With r2SCAN meta-GGA, we obtain for Zr3TiSe4 (space group Fdd2, orthorhombic) ((100) biaxial strain, ε = -0.8%) a N(E) within ~0.4 eV of E_F of 0.475 states/eV per atom, a strain energy of 1.572 meV/atom and an avg. in-plane stress (+ = tension) of -1.589 GPa.
With HSE06 hybrid DFT, we obtain for Ba2CoPtN (space group P4/mmm, tetragonal) (at p = 2 GPa) a calculated E_g of 0.0 eV.